DFT results

We ran DFT (r2SCAN) on ilmenite-type ZnSnO3 [R-3] (+2.25% shear strain between [11-20] and [0001]) and found that its average distance from each atom to its closest neighbor is 2.031 Å, its minimum first-shell coordination distance d_min of O is 2.021 Å and its first-shell O bond distance (max.) is 2.335 Å.
We ran DFT (PBEsol) on LaFeSnN [P4/nmm, No. 129] (collinear AFM, moments changing sign from one (100) plane to the next) and found that its average DOS within approximately ±0.4 eV of the Fermi level is 0.666 states/eV per atom, its largest on-site spin moment is 2.017 Bohr magnetons and its E − EFM (reference started ferromagnetic) is 223.3 meV per Fe atom.